Simulation summary

Within DFT-LDA, tantalum niobium oxide (TaNbO$_{5}$) (space group No. 6) (remark: doubtful: it includes the strain energy of another functional's geometry) is found to have an energy of formation of -3.1 eV per atom.

Ge$_{3}$Pt$_{4}$Si (space group No. 6) was studied in DFT (PBEsol), where its energy of formation equals -0.6 eV per atom.

aluminum niobate (AlNbO$_{4}$) (space group No. 115) was studied in DFT (PBE), where its energy of formation equals -2.6 eV per atom.

Pt2Ru2GeSi (space group R3m) was studied in r2SCAN+rVV10, where its energy of formation equals -0.3 eV per atom.

C3Si5 (space group P3m1) was studied in LAK, where its energy of formation equals 0.7 eV per atom.

Within PBE+D3(BJ), CaGe$_{2}$O$_{6}$Sr (space group No. 123) is found to have an energy of formation of -2.2 eV per atom.

Within TPSS, Sr2ZrSnO6 (space group Amm2) (remark: doubtful: it includes the strain energy of another functional's geometry) is found to have an energy of formation of -2.8 eV per atom.

Within DFT (PBEsol), MgZn4CdO6 (space group C2) is found to have an energy of formation of -1.6 eV per atom.

Within DFT (PBE), indium aluminum oxide (InAlO$_{3}$) (space group No. 221) is found to have an energy of formation of -1.8 eV per atom.

Within PET-OMat-S (machine-learned potential), sodium silver chloride (Na$_{4}$AgCl$_{5}$) (space group No. 71) is found to have an energy of formation of -1.7 eV per atom.

Within r2SCAN meta-GGA, BaCa2PAs (space group P4mm) is found to have an energy of formation of -1.2 eV per atom.

C$_{3}$Hf$_{2}$N$_{3}$Zr$_{4}$ (space group No. 8) was studied in DFT (PBEsol), where its energy of formation equals -1.5 eV per atom.

CsMgF3 (space group Pm-3m) was studied in WC, where its energy of formation equals -3.2 eV per atom.

Within DFT (PBE), Ti2NbW3Al10 (space group P4mm) (remark: doubtful: it includes the strain energy of another functional's geometry) is found to have an energy of formation of -0.2 eV per atom.

lithium calcium cadmium germanide (Li$_{4}$CaCdGe$_{2}$) (space group No. 166) was studied in DFT (PBE), where its energy of formation equals -0.3 eV per atom.

Within DFT (PBE), cadmium copper sulfide (CdCu$_{3}$S$_{4}$) (space group No. 99) (remark: doubtful: it includes the strain energy of another functional's geometry) is found to have an energy of formation of -0.1 eV per atom.

Within RPBE, barium carbide (BaC$_{8}$) (space group No. 70) is found to have an energy of formation of -0.2 eV per atom.

Hg$_{4}$S$_{3}$Se (space group No. 12) was studied in DFT (PBE), where its energy of formation equals 0.0 eV per atom.

Ge$_{5}$Sb$_{8}$Si (space group No. 6) was studied in PET-OMat-S (machine-learned potential), where its energy of formation equals 0.3 eV per atom.

gadolinium gallium aluminum oxide (GdGa$_{2}$AlO$_{6}$) (space group No. 146) was studied in MACE-MPA-0 (machine-learned potential), where its energy of formation equals -2.6 eV per atom.

magnesium hafnate (MgHfO$_{3}$) (space group No. 148) was studied in DFT (PBE), where its energy of formation equals -3.2 eV per atom.

intermetallic AgCu$_{2}$Sn (space group No. 6) was studied in SevenNet-l3i5 (machine-learned potential), where its energy of formation equals 0.0 eV per atom.

potassium vanadium oxide (K$_{6}$V$_{2}$O$_{7}$) (space group No. 14) was studied in PBE+U, where its energy of formation equals -2.1 eV per atom.

intermetallic NiAg$_{2}$ (space group No. 71) was studied in PET-OMat-S (machine-learned potential), where its energy of formation equals 0.2 eV per atom.

Within DFT (PBEsol), platinum palladium silicide (PtPdSi$_{2}$) (space group No. 4) (remark: doubtful: it relaxed to a cell whose proportions differ from the given one's by over 8%) is found to have an energy of formation of -0.7 eV per atom.

intermetallic NiAuAg$_{6}$In$_{4}$ (space group No. 8) was studied in DFT (PBEsol), where its energy of formation equals -0.1 eV per atom.

Within DFT (PBEsol), PbGeNAs (space group P3m1) (remark: doubtful: it includes the strain energy of another functional's geometry) is found to have an energy of formation of 0.2 eV per atom.

C$_{2}$GeSi (space group No. 156) (P3m1 configuration, 38% heteroatomic pairs) was studied in DFT-LDA (remark: doubtful: it includes the strain energy of another functional's geometry), where its energy of formation equals 0.1 eV per atom.

Within DFT (PBEsol), GeHf$_{5}$N$_{8}$ (space group No. 6) is found to have an energy of formation of -1.5 eV per atom.

sulvanite copper niobium sulfide (space group No. 215) was studied in MACE-MPA-0+D3(BJ) (machine-learned potential), where its energy of formation equals -0.6 eV per atom.

Within PET-OMat-S (machine-learned potential), GeNiTiV (space group No. 31) is found to have an energy of formation of -0.3 eV per atom.

Within MACE-MPA-0 (machine-learned potential), MgZnGe2Sb4 (space group I-4) is found to have an energy of formation of 0.0 eV per atom.